Calculated properties

isolated Ge⁰–Br⁰ atom pair, collision: head-on, energy: CM frame, electronic state: lowest found; scalar-relativistic ωB97M-V (remark: not checked against measurements); classical turning point at 1000 eV: 0.603 Å; classical turning point at 3000 eV: 0.4189 Å
wurtzite ZnO with Ti on 4.17% of the cation sites and compensating vacancies on 4.17% of the cation sites, stress-free, one quasi-random Zn44Ti2O48 cell; DFT-HSE06 (remark: not checked against measurements); unit-cell parameter a: 3.258 Å; c-axis lattice parameter: 5.218 Å
reaction Ir(acac)3(g) + 69/2 H2O2(g) → Ir(s) + 15 CO2(g) + 45 H2O(g), acac: acetylacetonate; optB88-vdW//rev-vdW-DF2 (remark: this method missed its lab check, putting depositions too far uphill); reaction energy (electronic): -105.74 eV; reaction Gibbs energy at 200 °C with all gaseous species at partial pressures of 1 bar: -122.70 eV; reaction Gibbs energy at 300 °C with all gaseous species at partial pressures of 1 bar: -126.03 eV; reaction Gibbs energy at 400 °C with all gaseous species at partial pressures of 1 bar: -129.28 eV
wurtzite-structure Al₀.₆₇Sc₀.₃₃N with 8.33% of its cation sites occupied by Gd, zero external stress, random alloy modelled by one Al₂₈Sc₁₆Gd₄N₄₈ SQS; DFT-r2SCAN; longitudinal acoustic velocity along c (open circuit): 7.95 km/s
the gas-phase reaction SnH3(iPr) → SnH4 + propene; transition-state theory on r2SCAN-D4//PBE0-D3(BJ) (remark: not checked against measurements); lg(k∞/s⁻¹) at T = 200 °C: -22.7; lg(k∞/s⁻¹) at T = 300 °C: -16.3; lg(k∞/s⁻¹) at T = 400 °C: -11.9
bare Ru(0001), reaction Hf(NMe2)4 → Hf(NMe2)3* + NMe2* (Hf(NMe2)4 = tetrakis(dimethylamido)hafnium) at a full inhibitor layer of aniline (bound by aniline → C6H6N* + ½ H2; 1.9 per nm²), 1.57 nm² cell, gas at 10 Pa; transition-state theory on optB88-vdW//r2SCAN+rVV10 (remark: not checked against measurements; from a constrained structure, not a true saddle; with estimated vibrations); log k (base 10, k in s⁻¹) for the surface reaction from the adsorbed state at 250 °C: -2.3
the reaction H2* → 2 H* on Mo(110) precovered with 5.3 Cl per nm², 1.12 nm² cell; RPBE//rev-vdW-DF2; reverse activation barrier from the separately adsorbed products: 1.08 eV; energy of the activated complex relative to the reactant in the gas phase: 0.22 eV; transition-state energy relative to that on the clean surface, both referenced to the gas phase: 0.36 eV
monoclinic HfO₂, Lu(Hf)-C(O) pair, defect charge +3, O site with CN = 3, C1 point symmetry; HSE06 at r2SCAN's lattice (remark: the structure may be metastable in r2SCAN); mean C–O distance (defect C to 2 O neighbours): 1.308 Å
TaC [Fm-3m], dissolved Cu, rich limits set by the pure elements or spontaneous vacancies, ignoring other compounds; PBEsol on r2SCAN geometries (remark: not checked against measurements); Ta-rich equilibrium activation enthalpy of interstitial diffusion, with its most stable site as the zero of energy: 6.18 eV; C-rich equilibrium activation enthalpy of interstitial diffusion, with its most stable site as the zero of energy: 5.94 eV
the aqueous cleavage of the Si-O bond of Si(OH)2-O in the ring Si(OH)2O(SiH2O)4 (a cluster model of SiO2) by HF2⁻, 3 further explicit waters, etchant at 1 mol/L, associative path; B3LYP-D4/C-PCM (remark: this method missed its lab check); free-energy increase ΔG at 25 °C between the two states identified by ωB97M-V as setting the barrier: 61.1 kJ mol⁻¹
t-ZrO₂, W(Zr) defect; DD-RSH-CAM; W–O nearest-neighbour bond length for charge -4: 1.91 Å; W displacement from the ideal lattice site, charge state -4: 0.71 Å
the gas-phase reaction AlH2(Me-amd) → AlH(Me-amd) + H, Me-amd: N,N'-dimethylacetamidinate; a collision-limit estimate on ωB97M-V//PBE0-D3(BJ) with Lindemann falloff (remark: not checked against measurements); log₁₀ kub (s⁻¹), upper bound at T = 300 °C and p(N₂) = 100 Pa: -17.2
melt-quenched amorphous InGaZnO₄ (quench rate 270 K/ps), O atom (bonded to 1 In, 1 Ga and 1 Zn at 1.83 to 2.04 Å), defect-free, melt-quenched sample 5; r2SCAN with semicore states (remark: such values missed their lab check; a learned potential made the glass); C_Q (e²qQ/h) of ¹⁷O: 4.81 MHz
α-V2O5 [Pmmn]; rev-vdW-DF2 (remark: not checked against measurements; has imaginary modes); Gibbs free energy of formation at 200 °C from solid V and O₂ gas at 1 bar (harmonic approximation): -2.067 eV per atom; Gibbs free energy of formation at 300 °C from solid V and O₂ gas at 1 bar (harmonic approximation): -2.003 eV per atom; Gibbs free energy of formation at 400 °C from solid V and O₂ gas at 1 bar (harmonic approximation): -1.939 eV per atom
gas-phase reaction MoCp(allyl)(CO)2 + H2 → Mo(allyl)H(CO)2 + CpH; transition-state theory on r2SCAN-D4//PBE0-D3(BJ) (remark: not checked against measurements; the saddle lies below the separated products; oxidative addition wasn't searched); log10 of the reaction frequency per molecule (s⁻¹) in 100 Pa of co-reactant at 200 °C: -19.5; log10 of the reaction frequency per molecule (s⁻¹) in 100 Pa of co-reactant at 300 °C: -15.1; log10 of the reaction frequency per molecule (s⁻¹) in 100 Pa of co-reactant at 400 °C: -12.2
amorphous Ga-Zn oxide (Ga:Zn = 1:2), O atom (neighbours Zn at 1.91 Å (which has 4 O), Zn at 2.01 Å (3 O), Zn at 2.05 Å (4 O), Zn at 2.19 Å (4 O); 3.65 Å from the defect) at an O vacancy holding one H (charge 0; as H on metal; the missing O was bonded to 2 Ga and 2 Zn; nearest metals Ga at 1.8 Å, Zn at 2.6 Å, Zn at 2.8 Å, Zn at 3.3 Å and Ga at 3.4 Å); HSE06 on r2SCAN geometries (remark: a learned potential made the glass; this form is never the stable one in HSE06); local s spin magnetization inside the PAW sphere: 0.006 electrons; l = 1 projected spin population in the atom's PAW augmentation sphere: 0.066 electrons